DFT results

With r2SCAN+rVV10 on rescaled rev-vdW-DF2 geometries, we obtain for N in-diffusion at Sc-terminated ScSi(010) (a, b, c with c < a < b, 5.2 atoms of N per nm² adsorbed (3 per cell), weakest-bound atom's move from its most favourable surface site to its most favourable site at most 2.15 Å below the surface, the others remaining on the surface) (remark: not checked against measurements; a lower route may have been missed) an E<sub>a</sub> (overall, without ZPE) of 0.55 eV.
With r2SCAN+rVV10 on rescaled rev-vdW-DF2 geometries, we obtain for H out-diffusion at the Ru(10-10) surface (7 H adatoms per cell (10.1 nm⁻²), the most weakly bound one resurfacing from its preferred site at most 2.15 Å deep to its preferred surface site while the rest remain adsorbed) (remark: not checked against measurements) an E<sub>a</sub> (overall, without ZPE) of 0.14 eV.
With RPBE//r2SCAN+rVV10, we obtain for the ligand transfer F* + NbCl5 → Cl* + NbFCl4, which hands Cl to the added Al atom (originally bonded to 5 F) on α-AlF<sub>3</sub>(01-12) with an added AlF<sub>3</sub> monomer (1.92 nm^2 surface supercell) (remark: r2SCAN+rVV10 missed its lab check on barriers; a higher saddle may lie on the way; a lower path may exist; a more strongly bound state lies off this path; the barrier may be largely the molecule's release from another site) an overall activation barrier including product desorption (maximum energy increase from any state to a subsequent one) of 0.76 eV.
With r2SCAN+rVV10 on rescaled rev-vdW-DF2 geometries, we obtain for F out-diffusion at the Rh(110) surface (1.6 F atoms/nm², from the most stable subsurface site within 2.15 Å of the surface to the most stable surface site) (remark: not checked against measurements; a host atom moved far off its site; the saddle leads to a state with a displaced host atom) an E<sub>a</sub> (overall, without ZPE) of 0.46 eV.
With ωB97M-V//r2SCAN+rVV10, we obtain for the etch step *In + *OH + HF(g) → *In-F + H2O(g) (HF turning OH into H2O, with its F going to In; once the site has reacted with 1 HF) on adsorbate-free amorphous InGaZnO<sub>4</sub> (1.16 nm^2 surface supercell) (remark: not checked against measurements; a higher saddle may lie on the way; one patch of a glass that a learned potential made) an overall activation barrier including product desorption (maximum energy increase from any state to a subsequent one) of 0.40 eV.
Calculations on the etch step (*Si)2(*SiCl)SnCl → the surface without it + SnCl2(g) (SnCl2 leaving, with its neighbour's Cl; Sn in place of the reacting Si atom) on Cl-Si(100) surface (2×1, 1 Cl on each dimer atom) (supercell cross-section 1.18 nm²) with rev-vdW-DF2//r2SCAN+rVV10 (remark: r2SCAN+rVV10 missed its lab check on barriers; for the first to leave a perfect terrace; other bonds change too; the saddle may be that of another motion) yield an overall E<sub>a</sub> (max. rise from any state to a later one, incl. desorption) of 3.85 eV.
Calculations on the reaction O-Pd(acac)* + HCOOH → O-Pd(O2CH)* + Hacac (co-reactant's ligand exchange; following O-H* + Pd(acac)2 → O-Pd(acac)* + Hacac; the grafted Pd is bonded to one O and one OH of the surface) on α-cristobalite SiO2(101) with 4.9 single silanols per nm² (1.63 nm² cell) with r2SCAN+rVV10 (remark: this method missed its lab check on barriers; other bonds change too) yield an overall E<sub>a</sub> (max. rise from any state to a later state, incl. desorption) of 2.02 eV.
Calculations on C out-diffusion at the Al/Ru-terminated RuAl(110) surface (1.3 C atoms/nm², from the most stable subsurface site within 2.15 Å of the surface to the most stable surface site) with BEEF-vdW on rescaled rev-vdW-DF2 geometries (remark: not checked against measurements) yield an E<sub>a</sub> (overall, without ZPE) of 0.52 eV.